Calculated properties

Hg8Zn3FeSe12 in P1 / r²SCAN+rVV10 / modulus of rigidity (G) 16 GPa / modulus of elasticity in tension 45 GPa
BaYCuSe<sub>3</sub> in Cmcm, orthorhombic / r²SCAN+rVV10 / incompressibility 53 GPa